compound, symmetry, method, formation energy [eV per atom], observed
TaTi₂MgLiC₂O₃, "P2₁/m, monoclinic", r2SCAN, -2.06, -
ZnSeS₂, "Ama2, orthorhombic", r2SCAN, -0.34, -
Fe₄VTiGe₂, "R3̄m, rhombohedral", r2SCAN, -0.21, -
SF₇B, "R3, rhombohedral", r²SCAN+rVV10, -2.36, SF7B (phase not stated): formation enthalpy -2025 kJ/mol (298 K)
RhSbSe, "Pca2₁, orthorhombic", r2SCAN, -0.64, -
Nd₂SrB₁₅H₂, "I4/mmm, tetragonal", r2SCAN, -0.53, -
Au₂MgO₄, "P2₁/c, monoclinic", r2SCAN, -0.97, -
W₂Ba₃O₉, "R3̄c, rhombohedral", r2SCAN, -2.92, -
MnCoNiAg₃O₆, "C2, monoclinic", r²SCAN+U, -1.09, -
π-Ni₂Cr₃N, -, r2SCAN, -0.22, -
Al₃Ga₇Sr₄Ge₁₃, "P4̄3n, cubic", r2SCAN, -0.31, -
BeMn₃Re₂, "Cmcm, orthorhombic", r2SCAN, 0.00, -
LiSiB3, R-3m, r2SCAN, -0.17, -
BiSbSe₃, "P2/m, monoclinic", r²SCAN+rVV10, -0.35, -
Ag₂BaSiS₄, "I4̄2m, tetragonal", r2SCAN, -1.07, -
Ge₃P₅, "Cm, monoclinic", HSE06, 0.00, -